Simulation summary

The S–H complex (S_O–Hᵢ) in baddeleyite-type hafnia (O site, CN = 3 (Hf), d_avg = 2.08 Å, M = 0 μB (q = +1), 1 μB (q = 0)) was studied in HISS (remark: one charge is never the lowest (negative U); the host also self-traps holes; such values missed their lab check), where its FWHM at 0 K of the luminescence from hole capture by a centre of charge 0 equals 0.54 eV. The N–Zn complex (N_Si–Zn_Si) in c-silicon (total magnetic moment 1 μB for q = 0 and 0 μB for q = -1) was studied in HISS (remark: such values missed their lab check), where its PL FWHM (0 K, electron capture, initial charge 0) equals 0.18 eV and its FWHM at 0 K of the luminescence from hole capture by a centre of charge -1 equals 0.13 eV. Within DD-r2SCAN, the P–vacancy complex (P_C–V_C) in 4H-silicon carbide (C(h)–C(h) pair, M = 1 μB (q = 0), M = 0 μB (q = -1)) (remark: one charge is never the lowest (negative U); such values missed their lab check) is found to have a PL FWHM (0 K, electron capture, initial charge 0) of 0.35 eV.